Calculations on RhCu5 (space group Cmmm) (+3.6% shear strain between [100] and [001]) with r²SCAN yield a lowest optical phonon frequency at Γ (imaginary shown as negative) of 143.1 cm^-1.